| Formula | System | Method | Remark | Result |
|---|---|---|---|---|
| Si0.5Ge0.5(100), OH-terminated Si and H-terminated Ge in each dimer, on alternate sides of the row | etch step (*GeH)(*Si)2Si(OH) + HBr(g) → (*Si)2SiBr(OH) + *GeH2 (HBr breaking the Si-Ge dimer bond), one Si whose initial neighbour distances are O 1.66, Si 2.35, Si 2.37, Ge 2.47 Å, in a 1.22 nm² cell | r2SCAN+rVV10 | one random arrangement of the alloy | zero-point correction to the reaction energy (from the separated reactants to the product) 0.07 eV |
| Ge(111) terminated with one H per outermost Ge atom | etch step (*Ge)GeCl3 + Cl(g) → *Ge• + GeCl4(g) (Cl• breaking the last Ge-Ge back bond; once the site has reacted with 2 HCl), 1.25 nm² slab cell | r2SCAN+rVV10 | its electronic state is in doubt; without the halogen atom's spin-orbit coupling | zero-point correction to the reaction energy (from the separated reactants to the separated products) 0.01 eV |
| hydroxylated anatase TiO2(001) with 4.7×10¹⁴ cm⁻² terminal OH groups | reaction O-H* + O-Ti(OMe)3* → (O)2Ti(OMe)2* + MeOH (later ligand exchange; following O-H* + Ti(OMe)4 → O-Ti(OMe)3* + MeOH; the grafted Ti is bonded to one O and one OH of the surface), in-plane supercell area 1.28 nm² | r2SCAN+rVV10 | may be largely strain; other bonds change too | zero-point correction to the reaction energy (to the separated products) -0.01 eV |
| hydroxylated (0001) slab of hexagonal La2O3 bearing 10.0 OH per square nanometer of surface | reaction O-H* + O-AlMe(OiPr)* → (O)2Al(OiPr)* + CH4 (later ligand exchange; following O-H* + AlMe2(OiPr) → O-AlMe(OiPr)* + CH4; the grafted Al is bonded to one O and one OH of the surface), in-plane supercell area 1.20 nm² | r2SCAN+rVV10 | may be largely strain | zero-point correction to the reaction energy (to the separated products) -0.04 eV |
| bixbyite In2O3(111) ALD starting surface with 3.4 bridging hydroxyls (OH) per nm² | reaction O-H* + Ga(NMe2)3 → O-Ga(NMe2)2* + HNMe2 (first ligand exchange), in-plane supercell area 1.78 nm² | r2SCAN+rVV10 | the path is probably at a poor site | zero-point correction to the reaction energy (from the separated reactants to the separated products) 0.04 eV |
| Si(110) with a single hydrogen atom chemisorbed on each first-layer silicon atom | etch step (*Si)Si(OH)3 + H2O(g) + NH3(g) → *SiH + NH3(g) + Si(OH)4(g) (H2O breaking the last Si-Si back bond, with NH3 as the proton's relay; once the site has reacted with 2 H2O), A_cell = 1.25 nm² | r2SCAN+rVV10 | may include the relief of strain in an etched pit | zero-point correction to the reaction energy (from the separated reactants to the separated products) -0.01 eV |
| clean (110) surface of Ta | reaction SiHMe3 → SiMe3* + H* (dissociative adsorption), in-plane supercell area 1.23 nm² | r2SCAN+rVV10 | - | zero-point correction to the reaction energy (from the separated reactants to the product) -0.04 eV |
| clean GaN(0001) with N adatoms, strained by −1.5% in its plane | reaction 2 N (adatoms) → N2(g) (desorption of a group V dimer) at two adatoms in neighbouring hollows (bare N and bare N), not counting the cost of moving one adatom there from the 2×2 pattern, 1.02 nm² cell | r2SCAN+rVV10 | - | zero-point correction to the reaction energy (to the separated products) -0.06 eV |
| monoclinic ZrO2(001) carrying 7.5 bridging OH groups per nm² | etch step HCl(g) → Cl (on 1 Zr) + H (on 1 O) (HCl splitting its H-Cl bond, starting over Zr and O), A_cell = 1.07 nm² | r2SCAN+rVV10 | - | zero-point correction to the reaction energy (from the separated reactants to the product) 0.14 eV |
| glassy MgSiO3 | reaction Mg-O + H2 → Mg-H + H-O of one molecule with one Mg-O bond, one scissile bond of 2.01 Å picked for a low-energy TS, attacked Mg centre bearing 4 O, departing O bearing 1 Si and 3 Mg at 88°, 91° and 122° to the scissile bond | r2SCAN+rVV10 | a learned potential made the glass; other bonds change too; includes a lasting rearrangement of the glass | zero-point correction to the reaction energy (from the free gas and the empty glass) 0.25 eV |
| clean GaAs(110) | reaction Si2Cl6 → SiCl3* + SiCl3* (dissociative adsorption; SiCl3 = trichlorosilyl), in-plane supercell area 1.35 nm² | r2SCAN+rVV10 | - | zero-point correction to the reaction energy (from the separated reactants to the product) 0.01 eV |
| chlorinated m-HfO2(-111) with 9.2 Cl/nm² | ligand transfer Cl* + Zn(C2H5)2 → C2H5* + ZnCl(C2H5), which hands C2H5 to a top Hf atom (originally bonded to 4 O and 3 Cl), 1.31 nm² slab cell | r2SCAN+rVV10 | a far lower form of the product probably exists; includes the strain of a crowded layer; the product has a lower form | zero-point correction to the reaction energy (from the separated reactants to the separated products) -0.01 eV |
| AlF3 in the amorphous phase | ligand transfer F* + Hacac → acac* + HF, which hands acac to a top Al atom (originally bonded to 5 F), 1.39 nm² slab cell | r2SCAN+rVV10 | one site of one small amorphous model; the product has a lower form | zero-point correction to the reaction energy (from the separated reactants to the separated products) -0.10 eV |
| low-cristobalite SiO2(101) carrying 4.9 single silanol (≡Si–OH) sites per nm² | etch step (*O)SiF2(CH3) + HF(g) + NH3(g) → *OH + NH3(g) + SiF3(CH3)(g) (HF breaking the last Si-O back bond, with NH3 as the proton's relay), A_cell = 1.63 nm² | r2SCAN+rVV10 | - | zero-point correction to the reaction energy (from the separated reactants to the separated products) 0.05 eV |
| glassy Hf2Si2O5N2 | reaction Hf-N + H2 → Hf-H + H-N of one molecule with one Hf-N bond, r(Hf–N) = 2.01 Å, one bond selected for low E_TS, attacked Hf CN = 3 (O) + 2 (N), leaving N CN = 4 (Hf), θ(Hf–N–Hf) = 96°/103°/151° to this bond | r2SCAN+rVV10 | a learned potential made the glass; other bonds change too; the attacked bond doesn't fully break | zero-point correction to the reaction energy (from the free gas and the empty glass) 0.24 eV |
| (0001) face of beta-Si3N4 carrying 6.0 OH and 6.0 NH groups per square nanometer | etch step (*N)2(*NH)Si(OH) + HF(g) + NH3(g) → (*N)(*NH)SiF(OH) + *NH + NH3(g) (HF breaking the Si-N back bond (to *N), with NH3 as the proton's relay), A_cell = 1.50 nm² | r2SCAN+rVV10 | the surface is metastable, as it has a lower form | zero-point correction to the reaction energy (from the separated reactants to the separated products) 0.10 eV |